Simulation summary

formula, space group, system, functional, remark, result, experimental value
Hf2V2CN3, C2/m, "(010) surface, 6.1 Å film", r2SCAN, doubtful: it includes the strain energy of another functional's geometry, γ_surf 2.79 J m⁻², -
monoclinic Co1 Pd1, No. 12, "(001) facet, 8.7 Å thick film", r2SCAN, -, work function φ 4.57 eV, -
tetragonal Al1 In1 Li2 Se4, No. 82, -, PBE, -, CBM effective mass 0.26 m_e, -
orthorhombic Ge1 Ni1 Pd1 Si1, No. 26, -, MACE-MPA-0 (machine-learned potential), -, volume per atom 14.2 Å³/atom, -
monoclinic Ba1 O6 Sr1 Te2, No. 6, -, r2SCAN, doubtful: it includes the strain energy of another functional's geometry, formation energy -2.13 eV/atom, -
orthorhombic Hf2 O8 Sn1 Zr1, No. 47, "neutral Hf vacancy defect (site 2 of 2), 24 atoms/cell", vdW-DF, -, total spin magnetic moment of the cell 4 μ_B; max. atomic spin moment ms 0.717 μ_B, -
cubic ordered Al₀.₇₅In₀.₂₅, No. 221, -, PET-MAD-S 1.6 (machine-learned potential), -, Hill shear modulus 14.96 GPa; Hill-averaged Young's modulus 42.06 GPa; ΔE_mix vs. Fm3̄m Al and Fm3̄m In 146.3 meV atom⁻¹; Poisson's ratio from the Hill-averaged bulk and shear moduli 0.406; polycrystalline longitudinal sound velocity 4.606 km/s; polycrystalline transverse sound velocity 1.833 km/s, -
zinc-blende gallium arsenide, No. 216, "(110) facet, 22.0 Å thick film", LDA, doubtful: it includes the strain energy of another functional's geometry, γ_surf 0.80 J m⁻², "surface energy = 0.86 J/m² (zinc-blende, (110) face)"
rhombohedral Bi1 Fe2 La1 O6, No. 146, -, vdW-DF-cx, doubtful: it includes the strain energy of another functional's geometry, formation energy -2.03 eV/atom, -
trigonal Hf1 Se4 Sn1, No. 164, "neutral F interstitial, 24-atom supercell, referenced to the pure elements", PET-MAD-S 1.6+D3(BJ) (machine-learned potential), -, E_form -1.99 eV, -
orthorhombic BaCl2, Pnma, -, PET-OMat-S+D3(BJ) (machine-learned potential), -, formation energy -2.88 eV/atom, formation enthalpy = -855 kJ/mol (298 K)
bismuth-V, -, -, PET-OMat-S (machine-learned potential), -, elastic tensor component C11 29.42 GPa; elastic tensor component C12 51.63 GPa; elastic tensor component C44 15.74 GPa, -
δ′-niobium nitride, No. 194, "(101̄0) facet, 7.8 Å thick film", rev-vdW-DF2, -, calculated energy gap 0.00 eV, "bulk NbN (phase not stated): band gap = 0 eV (a metal, no gap)"
tetragonal C1 Hf1 N2 Ti2, No. 139, "(110) facet, 4.4 Å thick film", PBEsol, -, electronic DOS in a window of about ±0.2 eV centered on the Fermi energy 0.460 states/eV per atom, -
monoclinic Ge1 O4 Ti1, No. 14, "(001) facet, 9.8 Å thick film", PBEsol, -, EA 4.84 eV, -
antifluorite lithium selenide, No. 225, "(111) facet, 17.2 Å thick film", PBEsol+D3, -, calculated energy gap 3.26 eV, -